Calculated properties

Task: estimate the hybrid DFT (HSE06) result for TaWRu4Pt2 (space group No. 12).
Answer: calculated band gap 0.00 eV